Simulation summary

r²SCAN+U with independent particles and HSE06's gap predicts that triclinic WVO4 (P-1, triclinic) (gap: HSE06, wavelength: 589, thickness: 500) has a difference in optical absorption threshold between polarizations of 0.15 eV, an α(589 nm) of 8.25 per μm, a photovoltaic efficiency limit for an absorber thickness of 500 nm of 29.7 % and a high-frequency dielectric constant ε∞ in the independent-particle approximation of 6.77.
r2SCAN predicts that rhombohedral SnSc2Te3Se (R3m, rhombohedral) has a magnetic moment per atom of 0.00 Bohr magnetons per atom.
r2SCAN gives tetragonal CoZnS2 (I-42d, tetragonal) an average volume per atom of 18.9 Å³ per atom.
HSE06 gives Cs4BeBi2 (R-3m) a calculated smallest valence-to-conduction band separation at the same k-point of 1.43 eV and a bandgap calculated with spin–orbit coupling (SOC) of 0.95 eV.
Boltzmann equation in PET-MAD, on a structure that the potential relaxed and DFT didn't predicts that CdSnAs2 (I-42d) (temperature: 300, grain: 50) has an average κL at room temperature (MLIP, BTE) of 10.30 W/(m K), a κph at room temperature along the most thermally conductive direction, from the BTE using a machine learning potential (MLP) of 10.49 W/(m K), a lattice contribution to the thermal conductivity at room temperature, minimized over direction (Boltzmann equation, ML interatomic potential) of 10.20 W/(m K), a lattice thermal conductivity anisotropy ratio κ_max/κ_min at room temperature (BTE, machine-learned potential) of 1.03, an orientation-averaged phonon thermal conductivity at room temperature excluding phonon-isotope scattering (BTE with MLIP force constants) of 10.46 W/(m K) and a mode-averaged relative phonon linewidth ⟨Γ/ω⟩ (MLFF + BTE, 300 K) of 1.46 %. Experiment gives CdSnAs2 (I-42d) a thermal conductivity of 4 W/(m K) (298 K).
r2SCAN predicts that orthorhombic IrRe4W2 (Cmcm, orthorhombic) has a magnetic moment per atom of 0.00 Bohr magnetons per atom.
Meep, on r²SCAN with the gap of G0W0 from r²SCAN gives monoclinic Sr2Ba3Ge2N6 (C2/c, monoclinic) (gap: G0W0, wavelength: 193, period: 100, width: 30, height: 150) a wire-grid polarizer extinction ratio at 193 nm of 54.8 dB and a wire-grid polarizer transmittance at 193 nm of 28 %.
HSE06 predicts that rhombohedral Mg6LuKS8 (R-3m, rhombohedral) has a magnetic moment per atom of 0.00 Bohr magnetons per atom.
r²SCAN+rVV10 predicts that tetragonal AlIn2Sb3 (I-4m2, tetragonal) has a κL along a at room temperature (BTE, r2SCAN) of 13.62 W/(m K), a lattice thermal conductivity along the b axis at room temperature (BTE, r2SCAN) of 13.62 W/(m K), a lattice thermal conductivity κL in the c direction at room temperature from the phonon BTE with the r2SCAN functional of 8.02 W/(m K), a phonon mean free path at which the normalized cumulative κL reaches 0.5 (BTE with r2SCAN, T = 300 K) of 237.1 nm, an isotopically pure average lattice thermal conductivity at room temperature (r2SCAN, BTE) of 11.82 W/(m K) and a r2SCAN BTE 4ph share of heat-carrying phonon scattering at room temperature of 20.2 %.
HSE06 predicts that orthorhombic TiHfTl4O6 (Amm2, orthorhombic) has a magnetic moment per atom of 0.00 Bohr magnetons per atom.
TASK predicts that spinel zirconium(IV) nitride has a calculated difference between the minimum direct gap and the fundamental gap with the TASK functional of 0.20 eV.
r2SCAN predicts that triclinic WNb8Ti7Al6Li8O50 (P1, triclinic) (spin-unpolarized) has a ΔEf of -2.92 eV/atom.